| crystal | space group | case | functional | remark | result |
|---|---|---|---|---|---|
| clean Ru(0001) | - | inhibitor layer of isopropanol (bound by iPrOH → C3H7O* + ½ H2), supercell area of 1.57 nm² | rev-vdW-DF2//r2SCAN+rVV10 | r2SCAN+rVV10 missed its lab check on layers' densities and losses | reaction energy per newly adsorbed molecule as the surface density rises from 0 to 0.6 molecules/nm² -1.09 eV; reaction energy per newly adsorbed molecule as the surface density rises from 0.6 to 1.3 molecules/nm² -1.06 eV; reaction energy per newly adsorbed molecule as the surface density rises from 1.3 to 1.9 molecules/nm² -1.00 eV; reaction energy per newly adsorbed molecule as the surface density rises from 1.9 to 2.5 molecules/nm² -1.02 eV; reaction energy per newly adsorbed molecule as the surface density rises from 2.5 to 3.2 molecules/nm² -0.84 eV; reaction energy per newly adsorbed molecule as the surface density rises from 3.2 to 3.8 molecules/nm² -0.65 eV |
| isolated Cu adatom on Cu(100) with 0.25 ML of Mg substituted into the surface layer | - | - | transition-state theory on r2SCAN+rVV10 | not checked against measurements; the adatom is metastable, as it's lower once it enters or rearranges the surface; the added element's arrangement is assumed | hopping rate per path in the easiest direction at 25 °C 560 s⁻¹; hopping rate per path in the easiest direction at 100 °C 62000 s⁻¹; hopping rate per path in the easiest direction at 250 °C 1.3e+07 s⁻¹; hopping rate per path in the easiest direction at 400 °C 2.5e+08 s⁻¹ |
| the gas-phase dissociation GeH2(OH2)⁺ → GeH2 + H2O⁺ | - | - | ωB97M-V//ωB97X-D3(BJ) | not checked against measurements | ΔE of dissociation at 0 K 5.24 eV |
| β-silicon nitride | P6_3/m, #176 | Nb_Si defect, total magnetic moment 0 μB for q = -3 and 1 μB for q = -4, metastable configuration at q = -3 | HSE | one charge is never the lowest (negative U); an unsure charge correction | configuration-coordinate difference ΔQ between the q = -3 and q = -4 equilibrium geometries 1.59 amu^½ Å; maximum atomic displacement between charge states -3 and -4 0.13 Å |
| Σ73 (1 1 12)[1-10] symmetric tilt grain boundary in bcc W | - | - | PBEsol with spin–orbit coupling + Landauer transport | the same calculation in r2SCAN missed its lab check | RA 0.896 fΩ m²; average reflection probability R 42.2 %; G/A (Landauer) 0.4718 ×10¹⁵ S/m² |
| reaction C2H4* + O* → CH2CH* + OH* on the Ir(211) surface | - | - | RPBE//rev-vdW-DF2 | not checked against measurements | reaction energy E_rxn, non-interacting separate adsorbates -0.07 eV |
| the gas-phase dissociative electron attachment e⁻ + RhCp(CO)(OH2) → RhCp(CO)⁻ + H2O | - | - | r2SCAN-D4//ωB97X-D3(BJ) | not checked against measurements | thermochemical threshold at 0 K -0.82 eV |
| the gas-phase dissociation HfMeF3⁺ → HfF3⁺ + CH3 | - | - | ωB97M-V//ωB97X-D3(BJ) | not checked against measurements | ΔE of dissociation at 0 K 1.45 eV |